{"compound": "Ag2CdSnS4", "space_group": "Pc", "method": "r²SCAN+rVV10", "zz component of the Cd electric-field-gradient tensor in its principal axis system [×10²¹ V/m²]": 1.97, "asymmetry parameter of the electric field gradient at Cd": 0.98, "zz component of the Sn electric-field-gradient tensor in its principal axis system [×10²¹ V/m²]": -0.74, "asymmetry parameter of the electric field gradient at Sn": 0.63}
{"compound": "ThAg2", "space_group": "P6/mmm", "method": "r2SCAN meta-GGA", "maximum ρλ over the transport axes [×10⁻¹⁶ Ω m²]": 18.0}
{"compound": "PaPuV2O8", "space_group": "P1, No. 1", "method": "r2SCAN meta-GGA", "theoretical electronic band gap [eV]": 0.00}
{"compound": "La2InAl3", "space_group": "Fmmm, No. 69", "method": "r2SCAN meta-GGA", "unscreened Drude plasma frequency ħω_p [eV]": 3.44, "lowest bare plasma energy over all polarisations [eV]": 2.88, "lowest plasmon excitation energy [eV]": 12.25, "solar-weighted absorptance of an optically thick sample [%]": 50, "visible light transmittance of a 10 nm film [%]": 28, "hyperbolic bandwidth [eV]": 0.00}
{"compound": "CaCu10Ag", "space_group": "Pmmm, No. 47", "method": "r2SCAN meta-GGA", "ε″ (interband, 3 eV)": 8.5, "ε″ (interband, 5 eV)": 3.8}
{"compound": "K2PuSbTe4", "space_group": "P2/m", "method": "r²SCAN+rVV10", "valence band effective density of states Nv at 300 K [per cm³]": 2e+20, "energy separation to the next valence band of the same spin [eV]": 0.00, "energy spacing ΔE between the α- and β-spin valence-band tops [eV]": 0.40}
{"compound": "LaYMo2Si2C", "space_group": "Cm, No. 8", "method": "r2SCAN meta-GGA", "ε″ (interband, 3 eV)": 13, "ε″ (interband, 5 eV)": 10}
{"compound": "RbNiBr3", "space_group": "P63/mmc", "method": "r²SCAN+U+rVV10", "pressure coefficient of the band gap dE_g/dP [meV/GPa]": -34.8, "theoretical ∂Eg/∂(ln V) [eV]": 0.74, "theoretical hydrostatic deformation potential of the lowest direct gap (dE/d ln V) [eV]": 0.90, "d ln μ/d ln V of the magnetic moment μ": 0.06, "modulus of hydrostatic compression [GPa]": 21.2}
{"compound": "C4H6N10", "space_group": "P2_1/c, No. 14", "method": "r²SCAN+rVV10", "mn* at 4° to the bc-plane normal [m_0]": 3.5, "electron effective mass along [010] [m_0]": 9.1, "electron effective mass along a direction 4° from [001] [m_0]": 20}
{"compound": "YCu3Au2", "space_group": "P6/mmm", "method": "r2SCAN meta-GGA", "formation energy per atom [eV atom⁻¹]": -0.38}
{"compound": "TlCrOsO6", "space_group": "P312", "method": "r2SCAN meta-GGA", "zz component of the O electric-field-gradient tensor in its principal axis system [×10²¹ V/m²]": 5.98, "asymmetry parameter of the electric field gradient at O": 0.99, "O quadrupolar coupling magnitude [MHz]": 3.70, "max. NQR freq. (O) [MHz]": 0.980}
{"compound": "Sc2PtGa2", "space_group": "P4/mbm, No. 127", "method": "r2SCAN meta-GGA", "zz component of the Sc electric-field-gradient tensor in its principal axis system [×10²¹ V/m²]": -2.72, "asymmetry parameter of the electric field gradient at Sc": 0.08, "Sc quadrupolar coupling magnitude [MHz]": 14.5, "max. NQR freq. (Sc) [MHz]": 3.10, "zz component of the Ga electric-field-gradient tensor in its principal axis system [×10²¹ V/m²]": -2.36, "asymmetry parameter of the electric field gradient at Ga": 0.76}